Ga1 Se2 Te1 Y4 (P2/m) was studied in DFT (r2SCAN), where its a-axis lattice constant equals 7.250 angstrom, its lattice parameter b equals 4.131 angstrom and its length of lattice vector c equals 7.347 angstrom.

Cr substituting for Fe in edgarite (Nb3FeS6) (P6322) (1 in 4) was studied in DFT (r2SCAN) (remark: doubtful: the run may have ended in a false, metastable or unconverged electronic or spin state), where its a-axis lattice constant equals 5.774 angstrom, its length of lattice vector c equals 11.87 angstrom, its average distance from the dopant site to its 6 nearest neighbors equals 2.413 angstrom and its volumetric strain based on volume per atom equals 1.114 %.

Sn-site Ge in Co2 Fe4 Si1 Sn1 (P-4m2) (12.5% Ge) was studied in DFT (r2SCAN), where its a-axis lattice constant equals 4.052 angstrom, its length of lattice vector c equals 5.846 angstrom, its average distance from the dopant site to its 14 nearest neighbors equals 2.653 angstrom and its volumetric strain based on volume per atom equals -0.758 %.

Nb-site Bi (6-fold site) in Ba5 Nb4 O15 (P-3m1) (1 in 4) was studied in DFT (r2SCAN), where its a-axis lattice constant equals 5.858 angstrom, its length of lattice vector c equals 11.91 angstrom, its average distance from the dopant site to its 6 nearest neighbors equals 2.103 angstrom and its volumetric strain based on volume per atom equals 2.384 %.

Ga substituting for Si (next to 6 Hf and 2 Si) in C49 HfSi2 (Cmcm) (12.5% Ga) was studied in DFT (r2SCAN), where its a-axis lattice constant equals 3.680 angstrom, its lattice parameter b equals 14.53 angstrom, its length of lattice vector c equals 3.671 angstrom, its average distance from the dopant site to its 8 nearest neighbors equals 2.708 angstrom and its volumetric strain based on volume per atom equals 1.053 %.

O-site N in Ag1 O2 Rb1 (C2/c) (1 in 16) was studied in hybrid DFT (HSE06), where its a-axis lattice constant equals 7.013 angstrom, its lattice parameter b equals 9.277 angstrom, its length of lattice vector c equals 5.815 angstrom, its average distance from the dopant site to its 2 nearest neighbors equals 1.988 angstrom and its volumetric strain based on volume per atom equals 0.516 %.

Mg-site Mn in C1 Mg1 Sc1 Zr2 (P4/mmm) (1 in 8) was studied in DFT (r2SCAN), where its a-axis lattice constant equals 4.601 angstrom, its length of lattice vector c equals 4.566 angstrom, its average distance from the dopant site to its 12 nearest neighbors equals 3.200 angstrom and its volumetric strain based on volume per atom equals -0.398 %.

Hf substituting for V (next to 2 Ti, 3 V and 9 W) in Ti2V5W5 (P3m1) (1 in 15) was studied in DFT (r2SCAN), where its a-axis lattice constant equals 4.391 angstrom, its length of lattice vector c equals 10.82 angstrom, its average distance from the dopant site to its 14 nearest neighbors equals 2.923 angstrom and its volumetric strain based on volume per atom equals 1.426 %.